DFT results

Compound & Case & Theory & Smallest bond length d(Zr–O) [Å] & Largest bond length d(Zr–O) [Å] & d(Zr–H) [Å] \\
\hline
OH-terminated m-ZrO₂(1̄11) (4.5 bridging OH nm⁻²) & surface Zr atom (bonded to 6 O and H; 1.6 Å below the adsorbate-free surface's top heavy atom) beside intact adsorbed SiHMe3, θ = 0.75 nm⁻² & r²SCAN+rVV10 & 2.00 & 2.32 & 2.26 \\